DFT results

With ωB97M-V//ωB97X-D3(BJ), we obtain for the gas-phase dissociative electron attachment e⁻ + FeCpH(CO)2 → FeCp(CO)2 + H⁻ (remark: not checked against measurements) a thermochemical threshold at 0 K of 1.84 eV.